DFT results

Task: estimate the DFT (PBEsol) result for the band of the symmetric C-H stretch of CH2 bonded to two C (one mode per cell) at the reacting site after the step Ru(chd)(CO)3 → Ru(chd)(CO)2* + CO (chd = 1,3-cyclohexadiene) on α-cristobalite SiO2(101) with 4.9 single silanols per nm² (1.6 nm² cell) (remark: not checked against measurements; the product may have lower forms).
Answer: infrared intensity (per cell, field normal to the surface) 33 km/mol

Task: estimate the DD-PBE0 on HSE06 geometries result for Mo_i in hexagonal gallium nitride (charge +3, spin 3/2, about Cs symmetry, nucleus: Ga with 4 N at 1.94 to 1.96 Å, 3.89 Å from the atom with the most spin).
Answer: quadrupole coupling eQVzz/h of ⁶⁹Ga 10.6 MHz and net spin on the atom (in its Voronoi cell) 0.012 electrons

Task: estimate the r2SCAN ΔSCF result for the Zr_Hf–F_i pair in monoclinic hafnia (charge -1, atom: Zr with 7 O at 2.07 to 2.36 Å and 1 F at 2.43 Å, part of the defect) (remark: such values missed their lab check, which had only other elements).
Answer: core-level Zr 3d binding-energy shift (relative to Zr on Hf's site at charge 0) 0.08 eV, initial-state part of the Zr 3d shift (relative to Zr on Hf's site at charge 0) 0.13 eV and final-state (screening) part of the Zr 3d shift (relative to Zr on Hf's site at charge 0) -0.05 eV

Q: What does r2SCAN+rVV10//rev-vdW-DF2 give for the reaction Ru(acac)2(CO)2* → Ru(acac)(CO)2* + acac* on Al/Ru-terminated RuAl(110) (acac: acetylacetonate) (remark: the same calculation in rev-vdW-DF2 missed its lab check; DFT didn't follow the whole path; the slab's lower magnetic state isn't used)?
A: The activation barrier from the adsorbed reactant is 0.80 eV and the energy of the transition state relative to the gas-phase reactant is -2.89 eV.

Task: estimate the HSE06-D3(BJ)//r2SCAN+rVV10 result for the etch step (*N)2Si(OH)2 + H2O(g) → (*N)Si(OH)3 + *NH (H2O breaking the Si-N back bond; once the site has reacted with 1 H2O; the site also has a dative bond to *NH2) on OH/NH-terminated β-Si3N4(0001) (6.0 OH/nm², 6.0 NH/nm²) (supercell cross-section 1.50 nm²) (remark: r2SCAN+rVV10 missed its lab check on barriers; a higher saddle may lie on the way; includes the relief of any strain from the step before; the surface is metastable, as it has a lower form).
Answer: activation barrier (from the adsorbed state) 1.31 eV and transition-state energy (relative to the separated reactants) 0.57 eV

Task: estimate the HSE06 on r2SCAN geometries result for a Zn atom (bonded to 3 O at 1.89 to 1.97 Å) in amorphous In-Zn oxide (In:Zn = 1:5) (defect-free, quenched sample 6) (remark: such values missed their lab check; a learned potential made the glass).
Answer: quadrupole coupling C_Q of ⁶⁷Zn 45.2 MHz

Q: What does r2SCAN meta-GGA give for an In atom (bonded to 6 O; 3.24 Å from the defect) at interstitial H (charge -1; as H on metal; nearest metals Zn at 1.6 Å, In at 1.9 Å, Zn at 2.2 Å, In at 3.2 Å and In at 3.2 Å) in indium zinc oxide (amorphous, 1 In per 1 Zn) (remark: not checked against measurements; a learned potential made the glass; usually not the lowest form at this charge; without the cell's charged background, about 0.2 eV higher per unit of positive charge; with the core hole its sign may differ)?
A: The initial-state In 1s binding-energy shift (relative to its element's mean in the defect-free film) is -0.28 eV and the initial-state In 1s binding-energy shift (relative to the same atom without the defect) is 0.00 eV.

Task: estimate the rev-vdW-DF2 result for Si3H8 on the Si-terminated (112) surface of tetragonal MoSi2 bearing 4.0 PF3 species per nm² (cell cross-section 1.24 nm^2) (remark: the surface itself rearranges; the layer rearranges into a lower form than its reference; an adsorbed state may be short-lived; the layer has a lower arrangement that the search missed; the search may have missed a lower arrangement of the layer).
Answer: net Bader charge on the adsorbate 0.10 e, work function change on adsorption -0.47 eV and highest harmonic wavenumber of the adsorbate 2199 cm-1